Computed values

Within mBEEF, PbSnSi<sub>4</sub>Ge<sub>6</sub> (space group C2) is found to have a mean atomic volume of 23.5 Å³ per atom.

Within vdW-DF2, Ga<sub>3</sub>In<sub>4</sub>N<sub>7</sub> (space group R3m) is found to have a computed energy gap between occupied and unoccupied states of 0.018 eV.

the PtGeTe (010) surface (space group Pca2<sub>1</sub>) (6.3 Å film) was studied in GGA-PBEsol, where its ionisation energy equals 5.11 eV.

Within rev-vdW-DF2, the Al<sub>2</sub>ScYN<sub>4</sub> (11-20) surface (space group R3m) (6.2 Å film) is found to have a computed lowest direct bandgap of 1.474 eV.

Neutral V<sub>Ga</sub> (site 1 of 2) in GaIn<sub>3</sub>Se<sub>4</sub> (space group P1) (32-atom cell, from the pure elements) was studied in rVV10, where its ΔE<sub>f</sub> equals 2.32 eV.

Within HISS, the ZnCdSSe (100) surface (space group Pmn2<sub>1</sub>) (14.2 Å film) is found to have an ionisation energy of 6.80 eV.

Pt<sub>Cu</sub> (next to 10 Cu and 2 Ti) in Cu<sub>8</sub>Ti (space group I4/mmm) (1 in 24) was studied in HSE06 hybrid DFT (remark: doubtful: it includes the strain energy of another functional's geometry), where its substitution energy equals -1.80 eV.

A neutral Ta vacancy in TaCo4Ag (space group F-43m) (24-atom cell) was studied in PBEsol+DMFT, where its largest long-lived d-shell local moment in the paramagnetic state equals 0.612 Bohr magnetons and its max. instantaneous d moment equals 1.537 Bohr magnetons.

A (010)-oriented slab of MoTaSi (about 12 Å thick ({100} on the underlying tetragonal axes), with Ti for the outermost Ta) was studied in HSE06 hybrid DFT, where its net magnetization equals 0.19 Bohr magnetons per atom.

Hf<sub>2</sub>S<sub>3</sub>Se (space group P-3m1) was studied in HSEsol, where its computed lowest direct bandgap equals 1.523 eV.

Neutral Mn<sub>V</sub> in Mn<sub>4</sub>VTi<sub>3</sub> (space group P4/mmm) (32-atom cell, from the pure elements) was studied in HSE06 hybrid DFT (remark: doubtful: it includes the strain energy of another functional's geometry), where its ΔE<sub>f</sub> equals 2.40 eV.

A sheet of BSe (space group Fmm2) (3 layers) was studied in DFT-LDA, where its ionisation energy equals 5.51 eV.